Q: What does r2SCAN meta-GGA give for a (111)-oriented L12 Rh$_3$Ta surface?
A: The vacuum work function is 4.9 eV.

Task: estimate the r2SCAN meta-GGA result for a (010)-oriented orthorhombic AlCoSi surface (Pnma) (nonmagnetic calculation).
Answer: vacuum work function 4.9 eV